Simulation summary

Within rev-vdW-DF2, SiH3 adsorbed on Rh(211) precovered with 5.6 Cl per nm² (1.07 nm² cell) (remark: this method missed its lab check on clean surfaces; an adsorbed state may be short-lived) is found to have a formation energy (against SiH4(g) and H2(g)) of -2.09 eV. Within DFT-HSE06, Pd on Mg's site in MgZn3Se4 [P-43m] (an ordered alloy, with the pure elements as reservoirs) (remark: a hybrid suits this metal reservoir poorly; not checked against measurements) is found to have a formation energy with Fermi level in mid gap of 3.33 eV, a most stable charge with Fermi level in mid gap of 0.00 e, a formation energy with Fermi level at valence band top (charge +1) of 2.78 eV, a formation energy with Fermi level at valence band top (charge 0) of 3.33 eV and a formation energy with Fermi level at valence band top (charge -1) of 4.76 eV. Within r2SCAN on r2SCAN+rVV10 geometries, a Cl atom (in Cl4W; bonded to W, and to Cu of the surface; one of 4 alike) of the adsorbed product of the step WCl5 → WCl4* + Cl* on adsorbate-free Cu (100) facet (θ = 0.99 nm⁻²) (remark: may be in another magnetic state; the product may have lower forms) is found to have a Bader charge of Cl (ground state) of -0.56 e, a Bader charge of Cl (with the core hole, counting its charge) of -0.03 e and an adsorbate's gain of Bader electrons with the core hole (which overstates the charge transfer) of 0.78. gas-phase ligand exchange between TaH2I3 and AlH3 to form TaH3I2 and AlH2I was studied in ωB97X-D3(BJ), where its Ta-H distance (new bond in the first product) equals 1.72 Å, its Ta-H Mayer bond order (new bond in the first product) equals 0.95, its Hirshfeld charge on the Ta in the first product equals 0.38 e, its Al-I distance (new bond in the second product) equals 2.45 Å, its Al-I Mayer bond order (new bond in the second product) equals 1.20 and its Hirshfeld charge on the Al in the second product equals 0.46 e. The reaction Al-O + NH3 → Al-NH2 + H-O of one molecule with one Al-O bond in amorphous LaAlO3 (at one 1.79 Å bond picked as typical, with the attacked Al bonded to 4 O, and the leaving O to 2 Al and 1 La at angles of 93° and 126° to the bond) was studied in r2SCAN+rVV10 (remark: a learned potential made the glass; other bonds change too; includes a lasting rearrangement of the glass), where its zero-point correction to the energy of the molecule beside the bond before it reacts (relative to the free gas and the empty glass) equals 0.12 eV. S_O-In_Hf in monoclinic hafnium oxide (charge -1, on the O site with 3 Hf at 2.04 to 2.14 Å, atom: S with 1 In at 2.32 Å, 4 Hf at 2.41 to 3.10 Å and 6 O at 2.71 to 2.93 Å, part of the defect) was studied in r2SCAN ΔSCF (remark: such values missed their lab check, which had only other elements), where its core-level S 2p binding-energy shift (relative to S on O's site at charge 0) equals -0.03 eV, its initial-state part of the S 2p shift (relative to S on O's site at charge 0) equals 0.05 eV and its final-state (screening) part of the S 2p shift (relative to S on O's site at charge 0) equals -0.08 eV. As_Al in wurtzite aluminum nitride (net magnetization 1 μB (q = -1), 0 μB (q = -2)) was studied in DFT-HSE06 (remark: one charge is never the lowest (negative U); such barriers missed their lab check, and real ones can be far lower), where its classical capture barrier from the configuration-coordinate curves (electron capture at charge -1) equals 0.00 eV and its Marcus capture barrier (electron capture at charge -1) equals 0.01 eV. Within r2SCAN on r2SCAN+rVV10 geometries, a Cl atom (bonded to Hf, and to Ta of the surface) of intact adsorbed HfCl4 on amorphous Ta2O5 with 4.7 OH per nm² (coverage 0.79 per nm²) (remark: one small patch, and a learned potential made the glass; the surface is metastable, as it has a lower form) is found to have a Bader charge of Cl (ground state) of -0.66 e, a Bader charge of Cl (with the core hole, counting its charge) of 0.03 e and an adsorbate's gain of Bader electrons with the core hole (which overstates the charge transfer) of 0.21. gaseous Mo(CH3)Br3 was studied in r2SCAN-D4//ωB97X-D3(BJ) (remark: the singlet is spin-contaminated, so the true gap may be twice this), where its energy of the singlet relative to the triplet equals 44.8 kJ/mol. antipolar orthorhombic (Pbca) HfO2 with Ca on 6.25% of the cation sites and compensating vacancies on 3.12% of the O sites (clamped to the polar phase's (111) plane at 0% biaxial strain, in its own lowest orientation, one quasi-random Hf30Ca2O62 cell) was studied in DFT-PBEsol (remark: not checked against measurements), where its shortest edge of the pseudocubic cell equals 5.000 Å, its middle edge of the pseudocubic cell equals 5.087 Å and its longest edge of the pseudocubic cell equals 5.238 Å. Within r2SCAN molecular dynamics, the recoil ejection of Al from the surface of O-modified Al(111) (10.9 O nm⁻² added to the bare surface) (out-of-plane outward kick to Al, recoil energy 9.519 eV, surface bonds 9 Al-Al and 3 Al-O, 0.68 Å below the highest atom, 0.83 nm² cell, T 0 K, one MD run) is found to have a greatest force pulling the Al back of 4.57 eV/Å, a rise of the Al at the greatest force of 1.97 Å, an angle of its flight from the normal (as the Al comes clear) of 0 degrees, a kinetic energy of its lateral motion (as the Al comes clear) of 0.00 eV, a kinetic energy of the slab (as the Al comes clear) of 1.34 eV and a largest displacement in the slab (as the Al comes clear) of 0.91 Å. Within RPBE, a threefold-coordinated Si atom with one dangling bond and three Si neighbours, near the interface between Al2O3 and Si(001) (0.5 Å into the Si from interface 2, the lower (001) face of Si against Al2O3, total charge 0, reaction: among the atoms of Si• + HCl, a step that breaks O-H) (remark: one path at one site in one model; a more direct path may be much lower; more than one step, with one saddle converged; not checked against measurements) is found to have an energy of the transition state relative to the neutral dangling bond alone and HCl in the gas of 1.35 eV. Cr_Al in luzonite Ga0.75Al0.25As [P-43m] (alloy with an ordered atomic arrangement) was studied in DFT-r2SCAN, where its distance from the Cr atom to its nearest neighbour, As (charge -2) equals 2.47 Å and its displacement of the Cr atom from the lattice site (charge -2) equals 0.00 Å. Within DD-RSH-CAM, Pd on Ba's site in tetragonal BaTiO3 [P4mm] (remark: the perfect host is probably unstable at 0 K; less sure for a partly filled d or f shell) is found to have a transition level above valence band (-1/-2) of 3.98 eV and a transition level below conduction band (-1/-2) of 0.33 eV. An O atom (bonded to 1 In and 2 Ga; 2.67 Å from the defect) at interstitial H (charge -1; as H on metal; nearest metals Ga at 1.7 Å, In at 2.2 Å, In at 2.8 Å, Ga at 2.9 Å and Ga at 3.1 Å) in a-In-Ga-O (cation ratio In:Ga = 2:1) was studied in LAK on r2SCAN geometries (remark: such values missed their lab check; a learned potential made the glass; the structure isn't a minimum in HSE06; usually not the lowest form at this charge), where its quadrupole coupling C_Q of ¹⁷O equals 3.97 MHz. wurtzite GaN co-doped with Mg (8.33% of cation sites) and Si (8.33% of cation sites) (film orientation (0001), biaxial strain 0%, one Ga40Mg4Si4N48 SQS, switching path: uniform, via layered hexagonal) was studied in r2SCAN+rVV10, where its volume per cation site (at the transition state) equals 21.55 Å³, its c/a ratio (at the transition state) equals 1.563 and its computed band gap (at the transition state) equals 2.2 eV. Within B2GP-PLYP-D3(BJ)//ωB97X-D3(BJ), the gas-phase dissociative electron attachment e⁻ + Sb(OH)(OiPr)2 → Sb(OH)(OiPr) + OiPr⁻ (remark: not checked against measurements) is found to have a thermochemical threshold energy at 0 K of 1.66 eV. An ordered monolayer of the phosphonic acid C6H7O3P (R-PO(OH)2 → RPO3* + H2, R = phenyl) on Ir(111) (clean surface) (packing density 4.49 molecules/nm², 2 per supercell) was studied in optB88-vdW on rev-vdW-DF2 geometries (remark: not checked against measurements; a thicker slab probably binds a little more strongly), where its reaction energy per molecule (from the uncoated surface and the gas, negative if favourable) equals -1.45 eV. Pd_Sb in rhombohedral antimony telluride (at the chemical-potential limit giving the lowest formation energy, Δμ(Pd) = -0.87 eV, Δμ(Sb) = -0.2 eV (elemental references)) was studied in r2SCAN+rVV10 with HSE06 band edges (remark: an unsure finite-size correction; a lower state may be missing; not checked against measurements), where its formation energy with Fermi level at valence band top (charge -2) equals 1.29 eV and its formation energy with Fermi level at valence band top (charge -3) equals 1.54 eV. Na_i-C_Si in α-quartz silica (charge 0, spin 1/2, about C1 symmetry, nucleus: Si with 4 O at 1.60 to 1.65 Å, 2.69 Å from the atom with the most spin) was studied in DFT-HSE06, where its net spin on the atom (in its Voronoi cell) equals 0.004 electrons, its net s spin on the atom (in its PAW sphere) equals 0.002 electrons, its net p spin on the atom (in its PAW sphere) equals 0.002 electrons and its net d spin on the atom (in its PAW sphere) equals 0.001 electrons. Within HSE06 on r2SCAN geometries, an O atom (neighbours Ga at 1.88 Å (which has 4 O), In at 2.09 Å (6 O), In at 2.21 Å (4 O); 2.35 Å from the defect) at an O vacancy with one H 2.1 Å away (charge -1; as H on metal; the missing O was bonded to 1 In and 2 Ga; the metals nearest to the vacant site are Ga at 1.4 Å, In at 1.7 Å, Ga at 2.5 Å, Ga at 3.4 Å and Ga at 3.4 Å) in a-In-Ga-O (cation ratio In:Ga = 1:1) (remark: such values missed their lab check; a learned potential made the glass; the structure isn't a minimum in HSE06; metals trap two of the electrons, and in HSE06 such forms are almost never as stable as charge +1) is found to have a quadrupole coupling C_Q of ¹⁷O of 3.24 MHz and a field-gradient asymmetry η of 0.02. Within HSE06 at r2SCAN's lattice, F_N-Ca_Ga in hexagonal gallium nitride (Cs-symmetric defect, net charge +1) is found to have a mean distance from F to 2 Ga neighbours (for the defect's F) of 2.130 Å. Within r2SCAN+rVV10, the reaction I* + H* → HI(g) (recombinative desorption) at the two atoms of one dimer (Ge-I and Sn-H) on Ge(001)-(2×1) with no spectator adsorbates around the reaction site (periodic surface cell, 2.56 nm²) (remark: not checked against measurements) is found to have a reaction energy (to the separated products) of 1.90 eV, a reaction energy (to the adsorbed products, before desorption) of 1.38 eV and a desorption energy of the gaseous product of 0.52 eV. Within HSE06-D3(BJ) on r2SCAN+rVV10 geometries, a parallel bilayer of CdI2-type ZnI2 in AbC CaB stacking (sites lettered from the bottom, anions in capitals) (remark: not checked against measurements; sensitive to the layer spacing, which this method didn't relax) is found to have an energy relative to AbC AbC stacking of 99.83 meV per unit cell. Within binary-encounter-Bethe (BEB) theory on G0W0 levels//ωB97X-D3(BJ), gaseous Cr(acac)3 (name: tris(acetylacetonato)chromium) (remark: not checked against measurements) is found to have a total electron-impact ionization cross section at 10 eV of 0.966 Å², a total electron-impact ionization cross section at 12 eV of 2.87 Å², a total electron-impact ionization cross section at 15 eV of 7.41 Å², a total electron-impact ionization cross section at 20 eV of 18.4 Å², a total electron-impact ionization cross section at 30 eV of 34.8 Å² and a total electron-impact ionization cross section at 50 eV of 49.0 Å². Au on Si's site next to Ga on Si's site in diamond cubic Si [Fd-3m] (charge +1, spin 1/2, about Cs symmetry, nucleus: Si with 3 Si at 2.33 to 2.37 Å and 1 Au at 2.44 Å, 4.09 Å from the atom with the most spin, mean of 2 alike) was studied in r2SCAN on HSE06 geometries, where its net spin on the atom (in its Voronoi cell) equals 0.072 electrons. a Si vacancy near the nitrided SiO2/4H-SiC interfaces on both polar faces (3.2 Å into the 4H-SiC from interface 1, the Si face, (0001), of 4H-SiC against nitrided SiO2, at a site bonded to 4 C) was studied in DFT-HSE06 (remark: one site in one model; one charge is only metastable; this method missed its lab check), where its vertical level above valence band of 4H-SiC (charge -3 to -4) equals 3.63 eV, its relaxation energy after the vertical transition (charge -3 to -4) equals 0.39 eV, its vertical level above valence band of 4H-SiC (charge -4 to -3) equals 2.89 eV, its relaxation energy after the vertical transition (charge -4 to -3) equals 0.35 eV and its mass-weighted displacement ΔQ between the charge states (-3/-4) equals 0.9 amu^½ Å. Within ωB97X-D3(BJ), gaseous PtH2(MeCp)(CH3) is found to have a dipole moment of 2.11 D. Within RPBE//rev-vdW-DF2, SiH2CH3 on silicon-terminated CoSi2(111) with a pre-existing N,N′-diisopropylacetamidinate (iPr-amd) coverage of 1.3 per nm² (1.49 nm² cell, iPr-amd: N,N'-diisopropylacetamidinate) (remark: the same calculation in rev-vdW-DF2 missed its lab check on clean surfaces; the clean surface's cell may differ in width) is found to have a change in adsorption energy from the clean surface (positive if weaker) of 0.93 eV. Si_C-Ga_Si in 4H-silicon carbide [P6_3mc] (4H polytype, charge 0, spin 1/2, on the hexagonal site of Si and the quasi-cubic site of C, about Cs symmetry, nucleus: C with 4 Si at 1.87 to 1.89 Å, 3.1 Å from the atom with the most spin) was studied in DD-PBE0 on HSE06 geometries, where its isotropic ¹³C hyperfine coupling a equals 7.41 MHz, its axial ¹³C hyperfine coupling b (A∥ = a + 2b) equals 2.85 MHz and its net spin on the atom (in its Voronoi cell) equals 0.027 electrons. A C atom (bonded to 3 H and C; one of 3 alike) of intact adsorbed NEt3 on ZrO2(-111) (monoclinic, hydroxylated, bridging OH at 4.5 nm⁻²) (θ = 0.75 nm⁻²) was studied in PBEsol ΔSCF on r2SCAN+rVV10 geometries (remark: not checked against measurements), where its core-level C 1s binding-energy shift (relative to C bonded to 3 H and C in gaseous NEt3) equals -0.41 eV. a single Ge adatom on monolayer WSe2 was studied in transition-state theory on HSE06//r2SCAN+rVV10 with r2SCAN+rVV10's prefactor (remark: the same calculation in r2SCAN+rVV10 missed its lab check on barriers), where its rate per path of hopping in the easiest direction (25 °C) equals 300000 s⁻¹, its rate per path of hopping in the easiest direction (100 °C) equals 5.6e+06 s⁻¹, its rate per path of hopping in the easiest direction (250 °C) equals 1.5e+08 s⁻¹ and its rate per path of hopping in the easiest direction (400 °C) equals 9.7e+08 s⁻¹.